Within ωB97M-V//ωB97X-D3(BJ), the gas-phase ligand exchange Cu(iPr-amd) + AlCl3 → CuCl + Al(iPr-amd)Cl2 (iPr-amd: N,N'-diisopropylacetamidinate) (remark: not checked against measurements) is found to have a singlet TS enthalpy at 298 K with respect to the isolated reactants (step 2 of 2) of -233.8 kJ/mol. Within CCSD(T)//ωB97X-D3(BJ), gas-phase ligand exchange between Ti(CH3)Cl3 and AlH3 to form TiHCl3 and AlH2(CH3) (remark: not checked against measurements; a lower saddle may exist; its basis overbinds saddles with such heavy atoms, so the barrier is probably too low) is found to have a singlet TS enthalpy at 298 K with respect to the isolated reactants (step 1 of 2) of 0.5 kJ/mol. gas-phase ligand exchange between Co(CH2CHCH2)(CO)3 and Al(CH3)2Cl to form CoCl(CO)3 and Al(CH2CHCH2)(CH3)2 was studied in ωB97M-V//ωB97X-D3(BJ) (remark: not checked against measurements; DFT didn't confirm the whole path), where its singlet TS enthalpy at 298 K with respect to the isolated reactants (step 1 of 2) equals 56.8 kJ/mol. the gas-phase oxidative addition Mo(CH2CHCH2)Cp(CO) + SiH2Cl2 → MoH(CH2CHCH2)(SiHCl2)Cp(CO) was studied in PBE0-D3(BJ)//ωB97X-D3(BJ) (remark: the same calculation in ωB97M-V missed its lab check on activation energies), where its singlet TS enthalpy at 298 K with respect to the isolated reactants (step 2 of 2) equals -1.1 kJ/mol. the gas-phase reaction Al(CH3CH(CH3)O)(CH3)2 + Si(NH2)4 → Al(CH3)2(NH2) + Si(NH2)3(OCH(CH3)2) (second reactant: a molecular model of an amino group; surface modeled: silicon nitride) was studied in ωB97M-V//ωB97X-D3(BJ) (remark: not checked against measurements), where its singlet TS enthalpy at 298 K with respect to the isolated reactants (step 2 of 2) equals -78.6 kJ/mol. the addition channel of the gas-phase OsO4 + BH3 reaction leading to OsH(O)3(BH2O) was studied in ωB97M-V//ωB97X-D3(BJ) (remark: not checked against measurements; DFT didn't confirm the whole path), where its singlet TS enthalpy at 298 K with respect to the isolated reactants (step 2 of 2) equals -11.8 kJ/mol. Within PBE0-D3(BJ)//ωB97X-D3(BJ) (ωB97X-V for some structures), gas-phase ligand exchange between MoF6 and AlI3 to form MoF5I and AlFI2 (remark: not checked against measurements) is found to have a singlet TS enthalpy at 298 K with respect to the isolated reactants (step 2 of 2) of -6.4 kJ/mol. the gas-phase ligand exchange Cu(iPr-amd) + Al(CH3)3 → Cu(CH3) + Al(iPr-amd)(CH3)2 (iPr-amd: N,N'-diisopropylacetamidinate) was studied in ωB97M-V//ωB97X-D3(BJ) (remark: not checked against measurements), where its singlet TS enthalpy at 298 K with respect to the isolated reactants (step 2 of 2) equals -130.5 kJ/mol.